Formula, Symmetry, Functional, Remark, Energy of mixing from BiAsSe and SbAsSe in the C2/m structure [meV/atom]
monoclinic Bi3SbAs4Se4, "Cm, #8", r2SCAN0, doubtful: it includes the strain energy of another functional's geometry, 1.485